DFT results

BaZn(CN2)2 [Pbca] by r2SCAN => highest polar longitudinal frequency 2145 cm-1
bismuth selenite [P21/c] by r2SCAN => highest polar longitudinal frequency 822 cm-1